At the HSE06 level, the Y–F complex (Y_Zr–F_O) in HZO in Pc (polar orthorhombic phase, Hf and Zr in alternate (001) planes, charge -1, spin 1/2, on the O site with 1 Hf and 2 Zr at a mean 2.11 Å, about C1 symmetry, nucleus: Zr with 7 O at 2.07 to 2.22 Å, 3.33 Å from the atom with the most spin) (remark: not checked against measurements; this charge is never the stable one; the sign means little, as η is near 1) shows a quadrupole interaction constant eQV_zz/h for zirconium-91 of 11.3 MHz and a quadrupole asymmetry parameter of 0.93.
According to PBEsol on HSE06 geometries, the H–Zr complex (H_i–Zr_Al) in w-aluminum nitride (charge -1, spin 1/2, about Cs symmetry, nucleus: Zr with 1 H at 1.85 Å and 5 N at 2.09 to 2.81 Å, part of the defect and with the most spin) (remark: not checked against measurements) has a quadrupole interaction constant eQV_zz/h for zirconium-91 of 61.6 MHz.
According to r2SCAN on HSE06 geometries, Ni on Zr's site in monoclinic ZrO2 in P21/c (charge +1, spin 1/2, about C1 symmetry, nucleus: Zr with 7 O at 2.04 to 2.42 Å, 2.42 Å from the atom with the most spin) (remark: not checked against measurements; a lower, rearranged state exists) has a quadrupole interaction constant eQV_zz/h for zirconium-91 of -46.9 MHz.
According to r2SCAN on HSE06 geometries, the Zr–Ge complex (Zr_Al–Ge_Al) in alpha-alumina in R-3c (charge +1, spin 1/2, about C3 symmetry, nucleus: Zr with 6 O at 2.04 to 2.08 Å, part of the defect, 2.74 Å from the atom with the most spin) (remark: this charge is never the stable one) has a quadrupole interaction constant eQV_zz/h for zirconium-91 of -22.6 MHz and a Voronoi atomic spin population ρ of 0.055 electrons.
At the PBEsol on HSE06 geometries level, the P–Al complex (P_Si–Al_Si) in zircon (ZrSiO4) (charge +1, spin 1/2, about Cs symmetry, nucleus: Zr with 8 O at 2.12 to 2.34 Å, 2.34 Å from the atom with the most spin) shows a quadrupole interaction constant eQV_zz/h for zirconium-91 of -13.0 MHz and a Voronoi atomic spin population ρ of -0.009 electrons.
According to PBEsol on HSE06 geometries, the Zr–Sc complex (Zr_Hf–Sc_Hf) in m-hafnium oxide (charge +1, spin 1, about C1 symmetry, nucleus: Zr with 7 O at 2.04 to 2.28 Å, part of the defect, 4.53 Å from the atom with the most spin) has a quadrupole interaction constant eQV_zz/h for zirconium-91 of -17.8 MHz and a Voronoi atomic spin population ρ of -0.003 electrons.
According to HSE06, the Zr–Zr complex (Zr_Si–Zr_Si) in α-quartz silica (charge +1, spin 1/2, about C1 symmetry, nucleus: Zr with 6 O at 1.90 to 2.83 Å, part of the defect, 2.17 Å from the atom with the most spin) has a quadrupole interaction constant eQV_zz/h for zirconium-91 of -62.9 MHz, a quadrupole asymmetry parameter of 0.52, a Voronoi atomic spin population ρ of -0.021 electrons, a s-orbital spin population in the atom's PAW sphere of -0.004 electrons, an atomic p spin population ρ_p (PAW sphere) of -0.001 electrons and an integrated d spin density inside the atomic PAW sphere of -0.016 electrons.